Simulation summary

## tantalum phosphide TaP4 (C2/c)
PBEsol results
average Ta-site bond length (6 nearest neighbors): 2.479 angstrom

## hafnium tantalum niobium carbide Hf4TaNbC6 (C2/m)
r2SCAN results
average Ta-site bond length (6 nearest neighbors): 2.252 angstrom

## wolframite-type ScTaO4 (P2/c)
r2SCAN results
average Ta-site bond length (6 nearest neighbors): 2.003 angstrom

## CaLaZnTaO6 (Cm)
PBEsol results
average Ta-site bond length (6 nearest neighbors): 1.981 angstrom

## strontium tantalum oxide SrTaO2 (C2/m)
PBEsol results
average Ta-site bond length (6 nearest neighbors): 2.204 angstrom